Simulation summary

Crystal & Space group & Case & Method & Remark & Result \\
\hline
amorphous phase of Na$_{2}$Si$_{2}$O$_{5}$ & - & reaction Si-O + HF → Si-F + H-O of one molecule with one Si-O bond, for one 1.57 Å Si–O bond chosen for a low-energy transition state, attacked Si bonded to 4 O, leaving O bonded to 1 Si and 3 Na at 99°, 101° and 116° to that bond & rev-vdW-DF2 on r2SCAN+rVV10 geometries & the same calculation in r2SCAN+rVV10 missed its lab check on reaction energies; a learned potential made the glass; other bonds change too; the search is unsure in glasses with a metal; the molecule falls apart with no barrier; the attacked bond doesn't fully break & energy change on reaction, starting from the free gas and the gas-free glass (negative when favoured) -0.82 eV \\
non-crystalline In–Ga–Zn oxide with [In]:[Ga]:[Zn] = 5:1:3 & - & O atom (bonded to 3 In and 1 Zn at 2.00 to 2.27 Å), quenched sample no. 6, free of defects & r2SCAN with semicore states & such values missed their lab check; a learned potential made the glass & ¹⁷O quadrupolar coupling constant C_Q -2.15 MHz \\
trinickel silicide & Pm$\bar{3}$m & gallium-on-silicon substitution & r2SCAN & - & net Bader charge of gallium 0.47 e; magnetic moment on the Ga atom 0.02 Bohr magnetons; relaxation volume 2.6 Å3; shortest Ga-Ni interatomic distance 2.48 Å \\
amorphous oxide of In and Zn in the atomic ratio 2:1 & - & O atom (neighbours In at 2.08 Å (which has 6 O), In at 2.12 Å (5 O), In at 2.14 Å (5 O)), quenched sample no. 4, free of defects & r2SCAN & not checked against measurements; a learned potential made the glass & initial-state O 1s core-level binding energy shift relative to the O average in the defect-free film -0.64 eV \\
niobium diboride & P6/mmm & fluorine diffusing interstitially, highest saddle point for diffusion in the (001) plane, F coordinated by 2 B & r2SCAN & the real crystal is probably full of vacancies, unlike this ideal one; rough, from a coarse k-mesh & relaxation volume 14.0 Å3 \\
zinc-blende GaAs & F-43m & interstitial W, net spin 3 μB at charge +3 and 2 μB at charge +2 & HSE06 + one-dimensional multiphonon theory & depends on where the coupling is taken; such values missed their lab check badly, and real capture can be far faster & hole-capture cross section of the +2 charge state at room temperature, direct multiphonon process 1.6e-18 cm²; hole-capture cross section of the +2 charge state at 150 K, direct multiphonon process 2.3e-19 cm²; hole-capture cross section of the +2 charge state at 450 K, direct multiphonon process 3.1e-18 cm²; hole trapping coefficient at room temperature via direct multiphonon emission, trap charge state +2 prior to capture 2.4e-11 cm³/s; local Arrhenius activation energy of the cross-section for capturing a hole at charge +2, near 300 K 0.05 eV \\
gaseous InC7H16N in the saturated vapor over solid In2(C5H10N)2(Me)4 (C5H10N has SMILES [NH-]C1CCCC1) & - & molecular crystal, space group P21, hypothetical packing copied from the Al analogue & PBE0-D4//rev-vdW-DF2 & the same calculation in rev-vdW-DF2 missed its lab check on differences between like compounds; melting and decomposition are ignored; this method overstates metal-organics' vapor pressures, on average over tenfold; the real compound may be bridged, and far less volatile & mol. frac. at temp. where VP is 1 Torr 2.8e-09 \\
cadmium selenide & P6$_{3}$mc & Ca substituting for Cd at the I2 intrinsic stacking fault on (0001), 0 charge state, referenced to the corresponding site in the bulk & PBEsol on rescaled r2SCAN geometries (VASP) & not checked against measurements & site energy at 0.4 Å from the fault center toward the cation face (cubic stacking) 0.039 eV; relative energy of the site in a cubic-stacked layer 3.1 Å from the fault centre towards the anion-terminated face 0.019 eV \\
fluorite calcium fluoride & - & palladium interstitial & r2SCAN & this charge state isn't settled & QTAIM charge of the Pd atom with the defect in the +3 charge state 1.52 e \\
bixbyite yttrium oxide & - & complex formed by a silicon-on-yttrium substitution and a nitrogen-on-oxygen substitution, charge -1, spin 1/2, on the Y site with 6 O at a mean 2.28 Å, about C1 symmetry, nucleus: O with 4 Y at 2.23 to 2.30 Å, 4.26 Å from the atom with the most spin & HSE06 & this charge is never the stable one & ¹⁷O principal hyperfine coupling constant (smallest in magnitude) -13.8 MHz; intermediate-magnitude principal value of the ¹⁷O hyperfine tensor -14.6 MHz; principal component of A(¹⁷O) with the largest absolute value -25.0 MHz; core-polarisation term of the isotropic ¹⁷O HFCC 2.12 MHz \\
CH$_{3}$CHCH on Si-precovered (16.1 nm⁻²), Si-terminated CoSi$_{2}$(111) & - & slab area 1.12 × 10⁻¹⁴ cm² per cell & rev-vdW-DF2 & - & Bader net charge Q$_{ads}$ -0.64 e; ΔWF on adsorption -0.55 eV; highest harmonic vibrational frequency of the adsorbate 3028 1/cm \\
low-density a-InGaZnO$_{4}$ (ρ = 5.24 g/cm³) & - & In atom (bonded to 5 O; 3.61 Å from the defect) at an O vacancy with one H 2.8 Å away (charge -1; as H on metal; the missing O was bonded to 2 Ga and 2 Zn; the metals nearest to the vacant site are Ga at 1.5 Å, Ga at 1.6 Å, Zn at 2.5 Å, Zn at 2.8 Å and Ga at 3.6 Å) & HSE06 on r2SCAN geometries & such values missed their lab check, which had only other elements; a learned potential made the glass; metals trap two of the electrons, and in HSE06 such forms are almost never as stable as charge +1; the sign means little, as η is near 1 & ¹¹⁵In nuclear quadrupole coupling constant (C_Q) 149 MHz \\